DFT-PBE gives PdTi austenite (remark: without LO-TO splitting) a highest Γ-point phonon frequency of 164 cm^-1.
SevenNet-0 (machine-learned potential) predicts that Al$_6$Ni$_2$Co [I4/mmm] has an average volume per atom of 15 Å^3/atom.
PET-OMat-S (machine-learned potential) gives CoSrNO$_2$ [P4/mmm] (+2.4% uniaxial strain parallel to [110]) an average volume per atom of 12 Å^3/atom.
DFT-PBE gives scandium sesquisulfide [C2/m] an average volume per atom of 21 Å^3/atom.
PBE+D3(BJ) predicts that romarchite (stannous oxide) (uniaxial [001] strain of +2.4%, laterally clamped) (remark: without LO-TO splitting) has a highest Γ-point phonon frequency of 449 cm^-1.
DFT-PBEsol predicts that antiperovskite tetracobalt nitride (applied [001]–[110] shear of +1.12%) has a computed energy band gap of 0.0 eV.
MACE-MPA-0 (machine-learned potential) gives Re3MoS5Se3 [Pm] (remark: doubtful: it includes the strain energy of another functional's geometry) a heat of formation of -0.4 eV/atom.
GLLB-SC gives SnPb$_2$Se$_2$Te [I4mm] a computed minimum direct band gap of 0.450 eV.
PBE0 predicts that AlB$_3$N$_4$ [Imm2] has a computed energy band gap of 4.7 eV.
DFT-PBE gives a two-dimensional crystal of GeAs$_2$STe$_3$ (fixed GeSb$_2$STe$_3$ cell) (remark: doubtful) an EA of 4.7 eV.
RPBE gives VTaS$_5$ [Pm] a N(E) within ~0.2 eV of E$_F$ of 0.454 states/eV per atom.
DFT-PBE gives PdPt$_5$Ge$_2$Si [Pm] a heat of formation of -0.5 eV/atom.